DFT results

compound, symmetry, system, theory, remark, result
monoclinic VNb3Ta2N3, No. 8, -, PBEsol, -, formation enthalpy -1.05 eV atom⁻¹
tetragonal NaLi3N4H8, No. 82, -, HSE06, -, total magnetic moment per atom 0.00 μB/atom
Lu2Ni3Zn14, R-3m, -, r2SCAN, -, formation enthalpy -0.32 eV atom⁻¹
tetragonal SnLaI, No. 129, -, r²SCAN+rVV10, -, calculated band gap 0.00 eV
orthorhombic NiWB, No. 62, -, r2SCAN, -, B0 336 GPa
NaAcO2, I41/amd, "ion: Na, by: vacancy", the learned potential PET-MAD (on structures that it relaxed and DFT didn't), -, activation energy for Na vacancy hopping (machine-learned force field) 0.58 eV; Na vacancy migration barrier for 3D diffusion (machine-learning potential) 0.58 eV
tetragonal CoKRb2F6, No. 83, -, r²SCAN+U, the magnetic order is undecided, total magnetic moment per atom 0.00 μB/atom
monoclinic CrMnGeO6, No. 12, -, r²SCAN+U, the magnetic order is undecided, total magnetic moment per atom 0.00 μB/atom
cubic PbCa3Se4, No. 221, -, r2SCAN, -, cell volume per atom 27.1 Å^3/atom
triclinic RuBr2Cl6, No. 2, -, optB86b-vdW, -, cell volume per atom 27.1 Å^3/atom
trigonal Ti5S8, No. 164, no spin, r2SCAN, -, cell volume per atom 18.2 Å^3/atom
Cs2CrO3, Cmce, -, r²SCAN+U, -, density ρ 4.66 g/cm3; energy above the lowest-energy combination of other phases 33 meV atom⁻¹
orthorhombic AuSi2P3, No. 44, -, r2SCAN, -, density ρ 5.01 g/cm3; energy above the lowest-energy combination of other phases 22 meV atom⁻¹; cohesive energy (E_coh) 4.00 eV atom⁻¹; D(EF) 0.10 per eV per atom
orthorhombic EuTe2, No. 62, -, PBE, -, formation enthalpy -1.15 eV atom⁻¹
rhombohedral PaLaS4, No. 166, -, r2SCAN, -, density ρ 5.68 g/cm3; energy above the lowest-energy combination of other phases -50 meV atom⁻¹; cohesive energy (E_coh) 5.83 eV atom⁻¹
rhombohedral Rh2MnCoO6, No. 146, -, r²SCAN+U, -, total magnetic moment per atom 0.60 μB/atom
trigonal Bi2Pb2Se5, No. 164, -, r²SCAN+rVV10, -, formation enthalpy -0.54 eV atom⁻¹
monoclinic (C4H4N2)(C2I2), No. 12, -, r²SCAN+D4, -, formation enthalpy 0.31 eV atom⁻¹
rhombohedral Tl5KS3, No. 146, -, r²SCAN+rVV10, -, cell volume per atom 30.6 Å^3/atom
monoclinic Ta2NiSe7, No. 12, -, r²SCAN+rVV10, -, density ρ 7.48 g/cm3; energy above the lowest-energy combination of other phases 10 meV atom⁻¹; cohesive energy (E_coh) 4.75 eV atom⁻¹; D(EF) 0.12 per eV per atom
orthorhombic CrTaEuB6, No. 44, -, r2SCAN, the magnetic order is undecided, total magnetic moment per atom 0.00 μB/atom
orthorhombic NiSc5Si2, No. 46, -, r2SCAN, -, calculated band gap 0.00 eV
Sr2CoO4, I4/mmm, -, r2SCAN, -, formation enthalpy -2.29 eV atom⁻¹
tetragonal ordered Sr0.5Ca0.5F2, No. 123, compare: mixture, PBE, -, PBE-optimized volume 15.34 Å^3/atom; formation energy ΔEf at the Perdew–Burke–Ernzerhof level -3.910 eV atom⁻¹
triclinic Al3AgS5, No. 1, -, r²SCAN+rVV10, -, density ρ 3.04 g/cm3; energy above the lowest-energy combination of other phases 28 meV atom⁻¹; cohesive energy (E_coh) 4.38 eV atom⁻¹
monoclinic BeHBO3, No. 4, -, r2SCAN, -, density ρ 2.72 g/cm3; energy above the lowest-energy combination of other phases 5 meV atom⁻¹; cohesive energy (E_coh) 5.80 eV atom⁻¹
orthorhombic YLuO2Cl2, No. 59, -, r2SCAN, -, formation enthalpy -3.34 eV atom⁻¹
cubic La2C3, No. 220, -, PBE, -, total magnetic moment per atom 0.00 μB/atom
rhombohedral InZnLi3Si2, No. 160, -, r²SCAN+rVV10, -, formation enthalpy -0.20 eV atom⁻¹
trigonal SnPbLi4S4, No. 156, -, HSEsol, -, total magnetic moment per atom 0.00 μB/atom
orthorhombic Cu2GeSe3, -, -, r²SCAN+rVV10, -, modulus of rigidity (G) 29 GPa; E 76 GPa
Cs2NbOBr5, I4mm, -, r²SCANh, -, formation enthalpy -1.84 eV atom⁻¹